| compound | space group | system | theory | remark | result |
|---|---|---|---|---|---|
| rhombohedral CuPtF₆ | R-3 | under uniaxial strain of -1% in the [0001] direction | SevenNet-0 (machine-learned potential) | - | lowest optical phonon at the zone centre (negative if imaginary) 96.99 cm⁻¹ |
| InGa5P6 | Pmm2 | - | B3PW91 | - | computed band gap 2.57 eV |
| trigonal Cs₂SrMnBr₆ | P-3m1 | - | HSE06 hybrid DFT | - | largest spin moment on one atom 4.675 μB |
| tetragonal ZrInAl₂ | I-4m2 | - | SCAN | - | formation energy -0.45 eV/atom |
| trigonal ZrPd₂O₆ | P-31m | under uniaxial strain of +1% in the [1-100] direction | GGA-PBEsol | - | energy relative to the unstrained cell 0.720 meV/atom; uniaxial stress, positive in tension 2.085 GPa |
| cubic TaNiSi | F-43m | biaxially strained by +2% in the (001) plane | HSE06 hybrid DFT | - | computed band gap 0.00 eV |
| orthorhombic La₂MnCoSi₆ | Amm2 | - | r2SCAN meta-GGA | without LO-TO splitting | highest zone-center phonon frequency 389 cm-1 |
| Y2RuCo3 | R-3m | on the lattice of Sc2RuCo3 | HSE06 hybrid DFT | - | net magnetic moment 0.85 μB/atom |